| Formula | Symmetry | Functional | Result |
|---|---|---|---|
| SrHg3Ti4O12 | R3 | r2SCANh | calculated lowest direct bandgap 3.24 eV; calculated SOC-corrected band gap 3.14 eV; mass density 7.79 g cm⁻³; decomposition energy ΔEd (compound minus competing phases) 39 meV per atom |
| Rb2HfO3 | Cmcm | r2SCAN0 | formation energy per atom -2.70 eV/atom |
| (100)-oriented GeSiS3 surface | #14 | r2SCAN+rVV10 | ionization potential (IP) 6.07 eV |
| Ag3SnGe3SiP6 | I222 | r2SCAN+rVV10 | net magnetization 0.00 μB per atom |